compound & space group & method & remark & energy of formation [eV/atom] \\
\hline
BCaRu$_2$Zn$_2$ & P4/mmm, #123 & PET-OMat-S (machine-learned potential) & - & -0.23 \\
GeHfO$_8$Ti$_2$ & Imm2, #44 & r2SCAN & - & -3.07 \\
ZnTa3B8 & P6/mmm & PBEsol & - & -0.47 \\
Al$_5$As$_3$Bi$_3$In & P3m1, #156 & PBEsol & - & -0.07 \\
As$_4$MnRu & P2/m, #10 & r2SCAN & doubtful & -0.34 \\
Zr2Zn2Sn & Cmmm & r²SCAN+rVV10+SOC & - & -0.46 \\
MnFeO3 & R3 & MS1 & doubtful: it includes the strain energy of another functional's geometry & -1.67 \\
Al$_2$BRh$_6$ & Fm$\bar{3}$m, #225 & PBEsol & - & -0.53 \\
AlAsGa$_2$S$_2$Se & Cm, #8 & HSE06 & - & -0.75 \\
CaCu$_4$In & F$\bar{4}$3m, #216 & LAK & doubtful: it includes the strain energy of another functional's geometry & -0.15 \\
CaCdSi & P4/nmm, #129 & LDA & - & -0.45 \\
HfZnZr & I4mm, #107 & PBEsol & - & -0.17 \\
InPdSn & P6$_3$mc, #186 & r²SCAN+rVV10 & - & -0.33 \\
BaCaCu$_4$In$_2$ & Pmm2, #25 & LDA & doubtful: it includes the strain energy of another functional's geometry & -0.16 \\
In4NP3 & Cm & PET-OMat-S (machine-learned potential) & - & -0.09 \\
NiSi$_4$Ti & R$\bar{3}$m, #166 & r2SCAN & - & -0.34 \\
TiNiCuSi2 & I-4m2 & PBEsol & - & -0.55 \\
GdNSn & P4/nmm, #129 & r2SCAN & - & -0.80 \\
B3PAsSb & Imm2 & PET-OMat-S (machine-learned potential) & - & 0.08 \\
Ga$_2$Ta$_3$Zr & Fmm2, #42 & PBEsol & - & -0.33 \\
Ti2W2C3 & I4/mmm & LAK & doubtful: it includes the strain energy of another functional's geometry & -0.35 \\
LiAlS2O8 & C2/m & LDA & doubtful: it includes the strain energy of another functional's geometry & -2.21 \\
ZnCu3O4 & Pm-3m & vdW-DF-C09 & - & -0.86 \\
InGaAlBSb4 & Pm & r2SCAN & - & 0.05 \\
MgO$_6$Zn$_5$ & C222, #21 & PBEsol & - & -1.66 \\
NiCu4 & I4/m & WC & - & 0.02 \\
Fe$_5$W$_3$ & R32, #155 & r²SCAN+rVV10 & - & 0.24 \\
Al$_4$Sn & I4/m, #87 & MACE-MPA-0 (machine-learned potential) & - & 0.11 \\
Cd$_2$I$_6$Mn & P$\bar{3}$1m, #162 & r2SCAN & doubtful: it includes the strain energy of another functional's geometry & -0.91 \\
HfInNbTi & P4mm, #99 & PBEsol & - & -0.16 \\
As$_3$PSe$_2$Te$_2$Zr$_4$ & P1, #1 & PBEsol & - & -1.05 \\
Mo$_3$S$_5$Te & P3m1, #156 & rVV10 & - & -0.59 \\